First-principles data

* C6Mn2N6Ru (P-31m): M06-SX theoretical maximum gap around the Fermi energy 5.318 eV, theoretical energy separation between the highest filled and lowest empty states 5.318 eV, maximum local spin moment 4.621 μ_B
* BaN2Zr, slab cut parallel to the (100) plane, approx. thickness 10 Å, Ca instead of the outermost Ba: HSE06 theoretical lowest direct bandgap 2.139 eV
* LaNiRhSbSn (P4/nmm), (1 0 0) slab, film thickness 6.6 Å: PBEsol work function 3.98 eV
* LaO6OsRa2 (Fm-3m), neutral O monovacancy, 30-atom host supercell: r2SCAN (remark: not the ground state) net spin magnetisation per cell 9 μ_B, maximum local spin moment 1.651 μ_B